Calculated properties

formula, symmetry, case, theory, result
trigonal BiNb₂SbS₄, #164, biaxially strained by -0.5% in the (0001) plane, DFT-PBE, "density of states within about 0.2 eV of the Fermi level 0.243 states/eV per atom; energy relative to the unstrained cell 0.793 meV/atom; mean in-plane stress, positive in tension -1.004 GPa"
B2 MgSc, Pm-3m, -, DFT (r2SCAN), density of states within about 0.2 eV of the Fermi level 1.069 states/eV per atom; mean Fermi velocity 3.614 10⁵ m/s
orthorhombic WMoFeB₂, #65, -, DFT-PBEsol, density of states within about 0.2 eV of the Fermi level 0.520 states/eV per atom; spin polarisation near the Fermi level -36.17 %; largest spin moment on one atom 1.534 μB
tetragonal indium monobismuthide, #129, -, DFT-PBE, density of states within about 0.2 eV of the Fermi level 0.281 states/eV per atom